Computed values

At the rVV10 level, a sheet of V2MoO8 (Cm) (1 layer) shows a harmonic mean of the directional hole effective masses of 6.596 m0.
At the DFT-r2SCAN level, a H substitutional on N (H_N) (next to 3 Ti and 3 Zr) in Ti2Zr2CN3 (#166) (1 in 12) shows an energy of substitution of 2.57 eV.
According to PBEsol+D3(BJ), a (11-20) slab of BiAgS2 (#166) (6.2 Å film) has a theoretical energy band gap of 0.70 eV. As measured, bulk BiAgS2 (phase not stated) has a band gap of 0.9 eV (reflectivity).
At the PBE+D3(BJ) level, a neutral Se vacancy in Mg3HgS3Se (Pm) (32-atom cell, from the pure elements) shows an E_f of 1.73 eV.
According to PBE+D3(BJ), Mg4SO3 (#221) has a mean atomic volume of 11.6 Å³/atom.
According to PBE+D3(BJ), a (11-20) slab of Ge3C (#187) (3.6 Å film) has an electron work function of 4.42 eV.
At the DFT-PBE level, LiNbO3-type MgSiO3 shows an incompressibility of 214 GPa. Experiment gives MgSiO3 (perovskite, Pnma) a bulk modulus of 254 GPa (K' fixed at 4, high-pressure X-ray diffraction).
At the PBE+D3(BJ) level, BiAsF10 (#83) shows an average ε∞ of 2.401, a mean long-wavelength refractive index of 1.550 and a Δn (ne − no) of 0.076.